Computed values

[r2SCAN] CeRh2Si (Cmcm, No. 63): mean Bader atomic volume of cerium = 19.6 Å³, mean Bader atomic volume of rhodium = 20.7 Å³, mean Bader atomic volume of silicon = 12.0 Å³
[r²SCAN+U] K6CuSi2O8 (P-1): mean Bader atomic volume of potassium = 19.7 Å³, mean Bader atomic volume of copper = 13.8 Å³, mean Bader atomic volume of silicon = 2.9 Å³, mean Bader atomic volume of oxygen = 18.1 Å³
[r2SCAN] ordered Ta0.5Nb2.5Mo2 (P4/mmm, No. 123): mean Bader atomic volume of tantalum = 18.5 Å³, mean Bader atomic volume of niobium = 15.5 Å³, mean Bader atomic volume of molybdenum = 18.3 Å³
[r2SCAN] Ti5AgGa3 (P63/mcm, No. 193): mean Bader atomic volume of titanium = 12.4 Å³, mean Bader atomic volume of silver = 18.8 Å³, mean Bader atomic volume of gallium = 21.4 Å³
[r²SCAN+U] CuNi2F6 (P42/mnm, No. 136): mean Bader atomic volume of copper = 8.8 Å³, mean Bader atomic volume of nickel = 8.8 Å³, mean Bader atomic volume of fluorine = 12.3 Å³
[r²SCAN+U] NaInPu2Cl8 (P2/m, No. 10): mean Bader atomic volume of sodium = 10.0 Å³, mean Bader atomic volume of indium = 30.6 Å³, mean Bader atomic volume of plutonium = 21.1 Å³, mean Bader atomic volume of chlorine = 35.8 Å³
[r2SCAN] C15 TmIr2: mean Bader atomic volume of thulium = 14.0 Å³, mean Bader atomic volume of iridium = 19.1 Å³
[r2SCAN] ordered Nb3W0.5Mo0.5 (Amm2, No. 38): mean Bader atomic volume of niobium = 16.4 Å³, mean Bader atomic volume of tungsten = 21.0 Å³, mean Bader atomic volume of molybdenum = 19.1 Å³
[r2SCAN] Pd2Cu2P (Ccc2, No. 37): mean Bader atomic volume of palladium = 16.0 Å³, mean Bader atomic volume of copper = 11.5 Å³, mean Bader atomic volume of phosphorus = 13.0 Å³
[r2SCAN] Mg3Ag2 (I4/mmm, No. 139): mean Bader atomic volume of magnesium = 8.1 Å³, mean Bader atomic volume of silver = 34.9 Å³
[r²SCAN+rVV10] Ba2RhInN (P4/mmm, No. 123): mean Bader atomic volume of barium = 27.2 Å³, mean Bader atomic volume of rhodium = 26.3 Å³, mean Bader atomic volume of indium = 37.7 Å³, mean Bader atomic volume of nitrogen = 13.7 Å³
[r2SCAN] Al(SO4)(OH) (C2/c, No. 15): mean Bader atomic volume of aluminum = 3.2 Å³, mean Bader atomic volume of hydrogen = 1.8 Å³, mean Bader atomic volume of sulfur = 3.2 Å³, mean Bader atomic volume of oxygen = 13.7 Å³
[r²SCAN+rVV10] RbVS2 (C2/c): mean Bader atomic volume of rubidium = 28.6 Å³, mean Bader atomic volume of vanadium = 11.3 Å³, mean Bader atomic volume of sulfur = 34.5 Å³
[r2SCAN] Cr4Co8Al3Ge (R-3m, No. 166): mean Bader atomic volume of chromium = 10.1 Å³, mean Bader atomic volume of cobalt = 14.1 Å³, mean Bader atomic volume of aluminum = 5.2 Å³, mean Bader atomic volume of germanium = 13.2 Å³
[r²SCAN+rVV10] C2H3InO5 (I-42d): mean Bader atomic volume of indium = 12.0 Å³, mean Bader atomic volume of hydrogen = 4.4 Å³, mean Bader atomic volume of carbon = 6.3 Å³, mean Bader atomic volume of oxygen = 15.7 Å³
[r2SCAN] HfTiCSe (P-6m2, No. 187): mean Bader atomic volume of hafnium = 12.4 Å³, mean Bader atomic volume of titanium = 9.3 Å³, mean Bader atomic volume of carbon = 14.4 Å³, mean Bader atomic volume of selenium = 22.5 Å³
[r2SCAN] LaGdZn2As2O2 (P4mm, No. 99): mean Bader atomic volume of lanthanum = 19.5 Å³, mean Bader atomic volume of gadolinium = 16.3 Å³, mean Bader atomic volume of zinc = 14.1 Å³, mean Bader atomic volume of arsenic = 28.2 Å³, mean Bader atomic volume of oxygen = 13.1 Å³
[r2SCAN] CaMgPd6 (P4/mmm, No. 123): mean Bader atomic volume of calcium = 11.3 Å³, mean Bader atomic volume of magnesium = 5.4 Å³, mean Bader atomic volume of palladium = 18.7 Å³
[r2SCAN] NaBaBO3 (C2/m, No. 12): mean Bader atomic volume of sodium = 8.0 Å³, mean Bader atomic volume of barium = 23.1 Å³, mean Bader atomic volume of boron = 1.6 Å³, mean Bader atomic volume of oxygen = 16.0 Å³
[r²SCAN+rVV10] Sn4AsSe7 (Cm): mean Bader atomic volume of tin = 21.6 Å³, mean Bader atomic volume of arsenic = 18.8 Å³, mean Bader atomic volume of selenium = 29.7 Å³
[r²SCAN+U] Ba3Cu3Sc3InO12 (I222, No. 23): mean Bader atomic volume of barium = 23.4 Å³, mean Bader atomic volume of copper = 10.7 Å³, mean Bader atomic volume of scandium = 8.2 Å³, mean Bader atomic volume of indium = 11.1 Å³, mean Bader atomic volume of oxygen = 13.7 Å³
[r²SCAN+U+rVV10] Pb2Mn3O8 (C2/m, No. 12): mean Bader atomic volume of lead = 23.6 Å³, mean Bader atomic volume of manganese = 6.7 Å³, mean Bader atomic volume of oxygen = 12.7 Å³
[r²SCAN+U] LiCoGeO4 (Imma, No. 74): mean Bader atomic volume of lithium = 3.0 Å³, mean Bader atomic volume of cobalt = 7.3 Å³, mean Bader atomic volume of germanium = 6.2 Å³, mean Bader atomic volume of oxygen = 12.2 Å³
[r2SCAN] Pt8Ga2Sb (C2/m, No. 12): mean Bader atomic volume of platinum = 17.5 Å³, mean Bader atomic volume of gallium = 9.8 Å³, mean Bader atomic volume of antimony = 15.7 Å³